First-principles data

formula, theory, remark, result
gas-phase oxidative addition TaHCp2 + PH3 → TaH2(PH2)Cp2, collision theory for hard spheres 5 Å across, "not checked against measurements; no saddle was found, and the real rate may be far lower; needs a change of spin, so may be far slower; may be far slower at low pressure", "upper limit of log10 of the reaction rate constant in cm³ per molecule per second (S = 0 pathway, 100 °C, P → ∞) -9.4; upper limit of log10 of the reaction rate constant in cm³ per molecule per second (S = 0 pathway, 200 °C, P → ∞) -9.3; upper limit of log10 of the reaction rate constant in cm³ per molecule per second (S = 0 pathway, 300 °C, P → ∞) -9.3; upper limit of log10 of the reaction rate constant in cm³ per molecule per second (S = 0 pathway, 400 °C, P → ∞) -9.3"
gas-phase formation of Mo(NH₂)₂Cl₂ and HCl from Mo(NH₂)Cl₃ and NH₃ by protonolysis, collision-limit rate theory on PW6B95-D3(BJ)//ωB97X-D3(BJ), "the same calculation in ωB97M-V missed its lab check on rates; no saddle was found, and the real rate may be far lower; the pair may be trapped as a complex", "log10 k_∞ at 100 °C (upper limit, k_∞ in cm³ molecule⁻¹ s⁻¹) -18.1; log10 k_∞ at 200 °C (upper limit, k_∞ in cm³ molecule⁻¹ s⁻¹) -16.3; log10 k_∞ at 300 °C (upper limit, k_∞ in cm³ molecule⁻¹ s⁻¹) -15.0; log10 k_∞ at 400 °C (upper limit, k_∞ in cm³ molecule⁻¹ s⁻¹) -14.1"